DFT results

## Fe-Co-Pt compound Fe₃Co₂Pt (P3̄m1)
SevenNet-l3i5 (machine-learned potential) results
min. optical phonon freq. at Γ (imag. as negative): 99.43 cm-1

## Ca-La-Zn compound CaLa₄Zn₅ (P4/mmm)
MACE-MPA-0 (machine-learned potential) results
min. optical phonon freq. at Γ (imag. as negative): 33.74 cm-1

## Mn₃ReO₆ (manganese rhenium oxide) (P2₁/c)
PET-OMat-S (machine-learned potential) results
remark: not the ground state
min. optical phonon freq. at Γ (imag. as negative): 28.74 cm-1

## ordered Mg₀.₂Hg₀.₈Te (R3m)
SevenNet-l3i5 (machine-learned potential) results
min. optical phonon freq. at Γ (imag. as negative): 16.86 cm-1

## Sc-Pt-Al compound ScPt₃Al₂ (P6₃/mmc)
PET-MAD-S 1.6 (machine-learned potential) results
min. optical phonon freq. at Γ (imag. as negative): 52.41 cm-1

## Hf₃PtAl₃Ge₂ (hafnium platinum aluminum germanide) (P6̄2m)
SevenNet-0 (machine-learned potential) results
min. optical phonon freq. at Γ (imag. as negative): 55.21 cm-1

## V-W-Sn compound VWSn (I4/mmm)
PET-OMat-S (machine-learned potential) results
min. optical phonon freq. at Γ (imag. as negative): 56.52 cm-1

## Sr-Ca-Ga compound SrCa₂Ga₂ (I4/mmm)
PBEsol results
min. optical phonon freq. at Γ (imag. as negative): 72.53 cm-1

## W₂MoVO₈ (tungsten molybdenum vanadium oxide) (Cmmm)
PBEsol results
remark: doubtful
min. optical phonon freq. at Γ (imag. as negative): -222.2 cm-1

## Co₂ZrGe₂ (cobalt zirconium germanide) (I4/mmm)
PBEsol results
min. optical phonon freq. at Γ (imag. as negative): 143.6 cm-1

## In₂GaTe₂Se (Imm2)
PET-OMAD-S (machine-learned potential) results
min. optical phonon freq. at Γ (imag. as negative): 42.65 cm-1

## YAuCuIn (F-43m)
PET-MAD-S 1.6 (machine-learned potential) results
min. optical phonon freq. at Γ (imag. as negative): 82.18 cm-1

## Ba-Mg-Ga compound BaMg₅Ga₂ (Immm)
PET-MAD-S 1.6 (machine-learned potential) results
min. optical phonon freq. at Γ (imag. as negative): 72.68 cm-1

## Ni₂Ge₃O₈ (C2/m)
rigid-ion Morse (force field) results
min. optical phonon freq. at Γ (imag. as negative): 157.8 cm-1

## ordered InP₀.₈As₀.₂ (I4̄)
PET-OMat-S (machine-learned potential) results
min. optical phonon freq. at Γ (imag. as negative): 68.44 cm-1

## Rb2SrSnTe4 (I-42m)
SevenNet-0 (machine-learned potential) results
min. optical phonon freq. at Γ (imag. as negative): 38.12 cm-1

## wolframite-type MgMoO4 (P2/c)
PBEsol results
min. optical phonon freq. at Γ (imag. as negative): 109.7 cm-1

## Ag5Cu3 (R3m)
PBEsol results
min. optical phonon freq. at Γ (imag. as negative): 33.74 cm-1

## Co-Pd compound Co₅Pd (P4/mmm)
SevenNet-l3i5 (machine-learned potential) results
min. optical phonon freq. at Γ (imag. as negative): 92.08 cm-1

## Sc₄GaAlN₂ (scandium gallium aluminum nitride) (P6̄m2)
PBEsol results
min. optical phonon freq. at Γ (imag. as negative): 83.17 cm-1

## Co-Cu compound Co₄Cu (R3̄m)
SevenNet-0 (machine-learned potential) results
min. optical phonon freq. at Γ (imag. as negative): 47.63 cm-1

## Ni-Al compound Ni₄Al (Imma)
MACE-MPA-0 (machine-learned potential) results
min. optical phonon freq. at Γ (imag. as negative): -39.40 cm-1

## Ca3Au9Sn2 (C2/m)
PBEsol results
remark: doubtful: it relaxed to a cell whose proportions differ from the given one's by over 8%
min. optical phonon freq. at Γ (imag. as negative): 22.87 cm-1

## Sr-Sc-Pt-Ga compound SrScPt₂Ga₂ (P3̄m1)
PBEsol results
min. optical phonon freq. at Γ (imag. as negative): 63.53 cm-1

## BaMoSbO6 (P312)
PBEsol results
min. optical phonon freq. at Γ (imag. as negative): 82.42 cm-1

## Ca-Zn-Ga compound CaZn₃Ga (I4mm)
PBEsol results
min. optical phonon freq. at Γ (imag. as negative): 65.21 cm-1

## Rb2PdSSe (Imm2)
PBEsol results
min. optical phonon freq. at Γ (imag. as negative): 55.55 cm-1

## Ca3Cu2O5 (Immm)
SevenNet-0 (machine-learned potential) results
min. optical phonon freq. at Γ (imag. as negative): 70.91 cm-1

## Sc₄Ge₂O (I4/mmm)
PBEsol results
min. optical phonon freq. at Γ (imag. as negative): 110.2 cm-1

## Mg-Pt-Au compound Mg₃PtAu₂ (P4/mmm)
PET-MAD-S 1.6 (machine-learned potential) results
min. optical phonon freq. at Γ (imag. as negative): 55.97 cm-1

## Ti₆C₃O₂ (C2/m)
MACE-MPA-0 (machine-learned potential) results
min. optical phonon freq. at Γ (imag. as negative): 198.8 cm-1

## Fe-Pt-Pd compound Fe₂Pt₂Pd₅ (C2/m)
MACE-MPA-0 (machine-learned potential) results
min. optical phonon freq. at Γ (imag. as negative): 73.44 cm-1